Computed values

InAl3As4 [P3m1], neutral As vacancy (site 2 of 4), 32-atom cell by DD-r2SCANH (remark: doubtful) → total spin moment ms of the cell 0.500 μB, largest local magnetic moment (spin contribution) 0.043 μB
magnesium metasilicate perovskite, substitutional bismuth impurity at the magnesium site, sublattice concentration 1/8 by DFT-r2SCAN → total spin moment ms of the cell 1 μB, largest local magnetic moment (spin contribution) 0.214 μB
AcScO₃ [Imma], substitutional zirconium impurity at the actinium site, sublattice concentration 1/8 by r2SCAN+D3(BJ)-ATM → total spin moment ms of the cell 1 μB
MgCoCrS₄ [Imma], substitutional aluminum impurity at the chromium site, sublattice concentration 1/4 by DFT-r2SCAN → total spin moment ms of the cell 9 μB, largest local magnetic moment (spin contribution) 2.855 μB
zircon-type scandium orthovanadate, substitutional gallium impurity at the vanadium site, sublattice concentration 1/8 by r2SCAN+D3(BJ) → total spin moment ms of the cell 2 μB, largest local magnetic moment (spin contribution) 0.357 μB
In₅NP₄ [Cm], neutral indium vacancy (site 2 of 5), 30-atom supercell by DFT (LDA) (remark: doubtful: the moment doesn't fit the electron count, so bands are partly filled on this k-mesh) → total spin moment ms of the cell 0.775 μB, largest local magnetic moment (spin contribution) 0.169 μB
Mn2SnS4 [Cmmm], Br substituting for S (5-fold site), 1 in 16 by r2SCAN+rVV10 (remark: doubtful) → total spin moment ms of the cell 0.000 μB, largest local magnetic moment (spin contribution) 4.435 μB
ScAl₂GaO₆ [R3], substitutional tin impurity at the aluminum site (site 2 of 2), sublattice concentration 1/8 by DFT-PBEsol → total spin moment ms of the cell 0.925 μB, largest local magnetic moment (spin contribution) 0.292 μB
In₂Ga₅Sb₇ [R3m], neutral gallium vacancy (site 4 of 5), 42-atom supercell by r2SCAN+D3(BJ)-ATM (remark: doubtful: the moment doesn't fit the electron count, so bands are partly filled on this k-mesh) → total spin moment ms of the cell 0.649 μB, largest local magnetic moment (spin contribution) 0.111 μB
VPt₃S₈ [P3̄m1], substitutional bismuth impurity at the platinum site (site 1 of 2), sublattice concentration 1/9 by rVV10 (remark: doubtful) → total spin moment ms of the cell 3.46 μB
tetragonal potassium metaniobate, substitutional ruthenium impurity at the niobium site, sublattice concentration 1/8 by optB88-vdW → total spin moment ms of the cell 3.002 μB, largest local magnetic moment (spin contribution) 1.716 μB
Mg₆NiO₈ [Fm3̄m], neutral oxygen vacancy (6-fold site), 60-atom supercell by DFT-r2SCAN → total spin moment ms of the cell 2 μB, largest local magnetic moment (spin contribution) 0.517 μB
Th₂S₂SeH₂, substitutional arsenic impurity at the selenium site in a sheet, sublattice concentration 1/4 by PBEsol+SOC (remark: doubtful: the moment doesn't fit the electron count, so bands are partly filled on this k-mesh) → total spin moment ms of the cell 0.796 μB, largest local magnetic moment (spin contribution) 0.142 μB, magnitude of the largest atomic orbital magnetic moment 0.021 μB
Ba₃VO₆ [Cmc2₁], substitutional cesium impurity at the barium site (7-fold site), 16.7% Cs-doped by DFT-r2SCAN (remark: doubtful: the cells may differ in a second way, such as a distortion that only some of them made, so their differences needn't come from the stated change) → total spin moment ms of the cell 1 μB
Bi₂Te [P3̄m1], substitutional manganese impurity at the bismuth site (site 2 of 3), sublattice concentration 1/24 by r2SCAN+D3(BJ) (remark: doubtful: the moment doesn't fit the electron count, so bands are partly filled on this k-mesh) → total spin moment ms of the cell 4.447 μB, largest local magnetic moment (spin contribution) 4.552 μB
ordered In₀.₃₇₅Ga₀.₁₂₅Al₀.₅N [Pm], neutral native indium interstitial, 32-atom supercell by DFT (LDA) (remark: doubtful) → total spin moment ms of the cell 0.276 μB, largest local magnetic moment (spin contribution) 0.040 μB